Computed values

amorphous SiO2 with 4.1 OH per nm², reaction O-[C5H13O2Si]* + Ru(EtCp)2 → O-Ru(EtCp)* + [C5H13O2Si]EtCp (Ru(EtCp)2 = bis(ethylcyclopentadienyl)ruthenium) at a full inhibitor layer of trimethoxy(propyl)silane (bound by Si(nPr)(OMe)3 + H* → SiC5H13O2* + CH4O; 2.8 per nm²), less one molecule per cell,, 1.45 nm² cell
functional: r²SCAN+rVV10
remark: not checked against measurements; from a constrained structure, not a true saddle; one patch of a glass that a learned potential made; the slab has a lower form
transition-state level, with the zero of energy at the separated reactants: 4.36 eV
Ea from the adsorbed state: 5.20 eV